Calculated properties

[r²SCAN+rVV10] hydroxyl-terminated monoclinic-phase HfO₂(1̄11) carrying 2.3 singly coordinated and 2.3 bridging OH groups per nm², after 0.8 OH groups per nm² were each replaced by one Cl, 1.31 nm² surface cell: mean atoms-in-molecules (AIM) charge by Bader partitioning for added Cl with Hf coordination number 1 = -0.75 e, r(Cl-Hf), average bond length for added Cl atoms bonded to 1 Hf = 2.575 Å
[r²SCAN+rVV10] initially bare Si(100), with buckled dimers (p(2×2)), after adsorbing 6.8 F per nm², 1.18 nm² cell: mean atoms-in-molecules (AIM) charge by Bader partitioning for added F with Si coordination number 1 = -0.87 e, r(F-Si), average bond length for added F atoms bonded to 1 Si = 1.601 Å